We ran DFT (r2SCAN) on Al3BN4 (space group Pc) and found that its density is 3.19 g/cm³ and its cohesive energy is 5.86 eV/atom. We ran DFT (r2SCAN) on NaNi2Si2 (space group I4/mmm) and found that its density is 4.50 g/cm³, its cohesive energy is 4.24 eV/atom and its states at Fermi level is 0.501 per eV per atom. We ran DFT (r2SCAN) on Gd2Ge2O7 (space group P1) and found that its density is 6.63 g/cm³, its energy above competing phases is 8 meV/atom and its cohesive energy is 6.02 eV/atom. As measured, Gd2Ge2O7 (phase not stated) has a density of 6.7 g/cm³. When triclinic Al7RuNbSi15O42(O2)3 (space group P1, triclinic) is calculated with r2SCAN+rVV10, the density is 3.01 g/cm³ and the cohesive energy is 6.26 eV/atom. We ran r2SCAN+rVV10 on tetragonal Cs3YRu4Si2P2 (space group P4/nmm, tetragonal) and found that its density is 4.15 g/cm³, its energy above competing phases is 0 meV/atom, its cohesive energy is 4.92 eV/atom and its states at Fermi level is 0.37 per eV per atom. We ran DFT (PBEsol) on cubic intermetallic Co2BeAl (space group Fm-3m, cubic) and found that its density is 6.41 g/cm³, its energy above competing phases is 42 meV/atom and its states at Fermi level is 0.50 per eV per atom. When monoclinic La11Se8S8 (space group C2, monoclinic) is calculated with DFT (r2SCAN), the density is 5.58 g/cm³, the cohesive energy is 5.63 eV/atom and the states at Fermi level is 0.325 per eV per atom. We ran DFT (r2SCAN) on triclinic magnesium tin oxide (Mg4Sn5O14) (space group P-1, triclinic) and found that its density is 5.74 g/cm³, its energy above competing phases is 46 meV/atom and its cohesive energy is 4.95 eV/atom. We ran DFT (PBEsol) on tetragonal intermetallic Hf3Os2Pd2 (space group I4/mmm, tetragonal) and found that its density is 16.13 g/cm³, its energy above competing phases is 21 meV/atom and its states at Fermi level is 0.33 per eV per atom. We ran DFT (r2SCAN) on Pt5SnSi (space group P4/mmm) and found that its density is 16.72 g/cm³, its energy above competing phases is -13 meV/atom, its cohesive energy is 5.76 eV/atom and its states at Fermi level is 0.14 per eV per atom. We ran DFT (r2SCAN) on monoclinic indium vanadium oxide (InV5O8) (space group C2/m, monoclinic) and found that its density is 4.62 g/cm³, its energy above competing phases is 101 meV/atom and its cohesive energy is 5.84 eV/atom. We ran DFT (r2SCAN) on monoclinic sodium hafnium oxide (Na2HfO3) (space group C2/m, monoclinic) and found that its density is 6.17 g/cm³, its energy above competing phases is -100 meV/atom and its cohesive energy is 5.69 eV/atom. We ran DFT (r2SCAN) on ScBO3 (space group C2/c) and found that its density is 3.64 g/cm³, its energy above competing phases is 24 meV/atom and its cohesive energy is 7.00 eV/atom. As measured, ScBO3 (calcite type, R-3c) has a density of 3.45 g/cm³. We ran DFT (r2SCAN) on cubic promethium boride (PmB6) (space group Pm-3m, cubic) and found that its density is 4.99 g/cm³, its energy above competing phases is -72 meV/atom and its states at Fermi level is 0.10 per eV per atom. We ran DFT (r2SCAN) on orthorhombic copper platinum oxide (CuPt3O4) (space group Cmmm, orthorhombic) and found that its density is 11.97 g/cm³, its energy above competing phases is 39 meV/atom, its cohesive energy is 4.59 eV/atom and its states at Fermi level is 0.39 per eV per atom. We ran DFT (r2SCAN) on Fe14Cu3Al10Si (space group Pmm2) and found that its density is 6.02 g/cm³, its energy above competing phases is 57 meV/atom, its cohesive energy is 4.38 eV/atom and its states at Fermi level is 0.43 per eV per atom. We ran DFT (r2SCAN) on V2W2O11 (space group Amm2) and found that its density is 4.58 g/cm³, its energy above competing phases is 109 meV/atom and its cohesive energy is 6.05 eV/atom. We ran r2SCAN+rVV10 on rhombohedral NaInP2S6 (space group R3, rhombohedral) and found that its density is 2.94 g/cm³, its energy above competing phases is -11 meV/atom and its cohesive energy is 3.59 eV/atom. When tetragonal Sn2O(SO4) (space group P-42_1c, tetragonal) is calculated with DFT (r2SCAN), the density is 4.29 g/cm³, the energy above competing phases is 164 meV/atom and the cohesive energy is 4.41 eV/atom. In the lab, it shows a density of 4.35 g/cm³ (calculated from X-ray cell). When monoclinic Ba24Sb7(BO3)8F (space group Cm, monoclinic) is calculated with HSEsol, the density is 5.05 g/cm³. We ran r2SCAN+rVV10 on La3Bi5O8I4Cl4 (space group Cmm2) and found that its density is 7.00 g/cm³, its energy above competing phases is 36 meV/atom and its cohesive energy is 4.52 eV/atom. When orthorhombic nickel iridium boride (Ni2Ir3B3) (space group Imm2, orthorhombic) is calculated with DFT (r2SCAN), the density is 14.60 g/cm³, the energy above competing phases is 102 meV/atom, the cohesive energy is 6.31 eV/atom and the states at Fermi level is 0.51 per eV per atom. When AlNb3O6 (space group P6322) is calculated with DFT (r2SCAN), the density is 6.08 g/cm³, the energy above competing phases is 62 meV/atom and the cohesive energy is 6.70 eV/atom. We ran DFT (r2SCAN) on La3Ir2Zn (space group Pnma) and found that its density is 9.43 g/cm³, its energy above competing phases is 24 meV/atom, its cohesive energy is 5.25 eV/atom and its states at Fermi level is 0.80 per eV per atom. We ran LAK on trigonal strontium calcium aluminum phosphide (Sr13Ca27Al2P28) (space group P3, trigonal) and found that its density is 2.61 g/cm³ and its energy above competing phases is 59 meV/atom. We ran r2SCAN+rVV10 on orthorhombic magnesium tin antimonide (MgSn2Sb2) (space group Cmc2_1, orthorhombic) and found that its density is 5.89 g/cm³, its energy above competing phases is 140 meV/atom, its cohesive energy is 2.90 eV/atom and its states at Fermi level is 0.21 per eV per atom. We ran DFT (r2SCAN) on Zr4V2W3Re3 (space group R-3m) and found that its density is 12.43 g/cm³, its energy above competing phases is 25 meV/atom, its cohesive energy is 6.85 eV/atom and its states at Fermi level is 0.49 per eV per atom. When Co5Ni2Pt5 (space group P-1) is calculated with DFT (r2SCAN), the density is 14.85 g/cm³, the energy above competing phases is 14 meV/atom, the cohesive energy is 5.23 eV/atom and the states at Fermi level is 0.66 per eV per atom. When orthorhombic platinum germanide (Pt3Ge2) (space group Pnma, orthorhombic) is calculated with DFT (r2SCAN), the density is 14.13 g/cm³, the energy above competing phases is 157 meV/atom, the cohesive energy is 5.25 eV/atom and the states at Fermi level is 0.38 per eV per atom. When Bi4UNb10TcO36 (space group P-1) is calculated with DFT (r2SCAN), the density is 6.51 g/cm³, the energy above competing phases is 16 meV/atom and the cohesive energy is 6.16 eV/atom. When triclinic Nd2Ge3O9 (space group P-1, triclinic) is calculated with DFT (r2SCAN), the density is 6.35 g/cm³ and the energy above competing phases is 4 meV/atom. We ran r2SCAN+rVV10 on hexagonal mercury zinc sulfide (HgZn3S4) (space group P6_3mc, hexagonal) and found that its density is 5.25 g/cm³, its energy above competing phases is 23 meV/atom and its cohesive energy is 3.03 eV/atom.